- Ti3Zn2Ga in Cmmm: r2SCAN compression modulus 118 GPa
- GdYAl4 in F-43m: r2SCAN compression modulus 83 GPa
- TiVCu in P4/nmm: r2SCAN compression modulus 127 GPa
- delafossite YCuO2 in R-3m: r2SCAN compression modulus 128 GPa
- Ca2Zn5Ge in P21/m: r2SCAN+rVV10 compression modulus 64 GPa
- Sr2NbO4 in Cmce: r2SCAN compression modulus 140 GPa
- HfTaB2 in Amm2: r2SCAN+rVV10 compression modulus 249 GPa
- Sr2Rh2Si in C2/c: r2SCAN compression modulus 60 GPa